4H-SiC, Al substitutional on C, at the h site of C, total magnetic moment 2 μ_B for q = +1 and 1 μ_B for q = 0 by HSE06 + one-dimensional multiphonon theory (remark: the same atoms are lower as another defect; the spin is unsure; from an extrapolated curve; other routes probably dominate; such values missed their lab check badly, and real capture can be far faster) -> direct NMP hole capture cross section, 150 K, charge state 0 9.3e-19 cm², direct NMP hole capture cross section, 450 K, charge state 0 2e-18 cm², direct multiphonon rate coefficient for hole capture at T = 300 K into the defect with initial charge q = 0 1e-11 cm³/s, local Arrhenius activation energy of the cross-section for capturing a hole at charge 0, near 300 K 0.02 eV